Simulation summary

wurtzite MgTe (P63mc), (11-20) surface, 6.8 Å film by r2SCAN meta-GGA → mean NN distance 2.739 angstrom, film thickness measured between the outermost atomic centers 4.878 angstrom, shortest interatomic contact 2.715 angstrom
B1 lead monotelluride(1 1 0) surface, 9.2 Å film by GGA-PBEsol → mean NN distance 3.032 angstrom, film thickness measured between the outermost atomic centers 7.079 angstrom, shortest interatomic contact 3.025 angstrom
YScIn2N4(0 1 0) surface (Cm), 8.3 Å film by GGA-PBEsol → mean NN distance 2.172 angstrom, film thickness measured between the outermost atomic centers 6.660 angstrom, shortest interatomic contact 2.004 angstrom
ilmenite nickel titanium oxide(0001) surface (R-3), 18.1 Å film by GGA-PBEsol → mean NN distance 1.890 angstrom, film thickness measured between the outermost atomic centers 15.96 angstrom, shortest interatomic contact 1.792 angstrom